First-principles data

Calculations on Nb3S8Se8W5 (No. 1) with PBE+D3(BJ) (remark: doubtful) yield a density of states N(E) averaged over approximately EF ± 0.4 eV of 0.378 states/eV per atom.
Calculations on the (11-20) surface of MgZnO2 (P3m1) (4.9 Å film) with DFT (PBEsol) yield a VBM depth below vacuum of 5.71 eV.